Simulation summary

GGA-PBEsol gives Cd<sub>3</sub>HgSn<sub>4</sub>S<sub>4</sub> (No. 8) (uniaxial strain ∥ [001]: +1%) a calculated VBM–CBM gap of 0.0 eV.